Computed values

formula & symmetry & method & result \\
\hline
orthorhombic Ca1 Ni5 P2 & Immm, orthorhombic & DFT-r2SCAN & electrons per atom (filled shells, Ni 3d) 8.9; band centre from the Fermi level (filled shells, Ni 3d) -2.21 eV; electrons per atom (filled shells, P 3p) 4.0; band centre from the Fermi level (filled shells, P 3p) -5.35 eV \\
tetragonal In1 Rh2 Y1 & P4/mmm, tetragonal & DFT-r2SCAN & electrons per atom (filled shells, In 5p) 2.0; band centre from the Fermi level (filled shells, In 5p) -3.49 eV \\
Rb6MnTe4 & P63mc & r2SCAN+rVV10 & electrons per atom (filled shells, Te 5p) 5.3; band centre from the valence band top (filled shells, Te 5p) -0.97 eV \\
cubic Cu3 O12 Te2 Zn3 & I2₁3, cubic & r2SCAN+U & electrons per atom (filled shells, Cu 3d) 9.2; band centre from the valence band top (filled shells, Cu 3d) -3.29 eV; electrons per atom (filled shells, Zn 3d) 9.9; band centre from the valence band top (filled shells, Zn 3d) -4.52 eV; electrons per atom (filled shells, Te 5s) 0.7; band centre from the valence band top (filled shells, Te 5s) -10.13 eV \\
monoclinic La1 Rb1 Se4 Si1 & P2₁, monoclinic & r2SCAN+rVV10 & electrons per atom (filled shells, Se 4p) 4.7; band centre from the valence band top (filled shells, Se 4p) -1.78 eV \\
CaGe & Cmcm & DFT-r2SCAN & electrons per atom (filled shells, Ge 4s) 1.6; band centre from the Fermi level (filled shells, Ge 4s) -8.73 eV; electrons per atom (filled shells, Ge 4p) 3.6; band centre from the Fermi level (filled shells, Ge 4p) -2.66 eV \\
monoclinic Ag2 F1 O3 P1 & C2/c, monoclinic & DFT-r2SCAN & electrons per atom (filled shells, F 2p) 5.5; band centre from the valence band top (filled shells, F 2p) -6.54 eV \\
orthorhombic B2 Cr2 Rh1 & Immm, orthorhombic & DFT-r2SCAN & electrons per atom (filled shells, Cr 3d) 5.0; band centre from the Fermi level (filled shells, Cr 3d) -2.12 eV; electrons per atom (filled shells, Rh 4d) 8.1; band centre from the Fermi level (filled shells, Rh 4d) -3.77 eV; electrons per atom (filled shells, B 2p) 2.6; band centre from the Fermi level (filled shells, B 2p) -4.71 eV \\